Simulation summary

- TaVO4 (space group I41md): the RPA on the spins' coupling (on r2SCAN+U's orbitals) (remark: too small to rank the orders) RPA ferromagnetic stabilization energy 4 meV per magnetic atom